First-principles data

Q: What does r2SCAN give for SbB2O4F (space group P32)?
A: The largest shear thickness coupling k2 is 8.7 %, the largest clamped film e31f is 0.70 C/m² and the largest harvesting figure is 3.4 GPa.